## amorphous InGaZnO4 (cooled at 270 K/ps), O atom (bonded to 1 Ga and 3 Zn at 1.92 to 2.13 Å), defect-free, quenched sample 5
r2SCAN results
remark: such values missed their lab check; a learned potential made the glass
¹⁷O NMR quadrupolar coupling parameter C_Q: 1.23 MHz
EFG asymmetry parameter η: 0.51